DFT results

With r2SCAN meta-GGA, we obtain for NaLiZnTe2 [I-4m2] a wavenumber of the lowest-lying optical phonon at the Brillouin zone centre (negative if imaginary) of 10.62 1/cm.
With PET-OMat-S (machine-learned potential), we obtain for Sn2Pt2Y [No. 139] a wavenumber of the lowest-lying optical phonon at the Brillouin zone centre (negative if imaginary) of -50.59 1/cm.